DFT-PBE run on lithium indium telluride [I4/mcm, tetragonal] finished: electron effective mass = 0.20 electron masses
DFT (LDA) run on Ge3SSeTe [Cm] finished: electron effective mass = 0.22 electron masses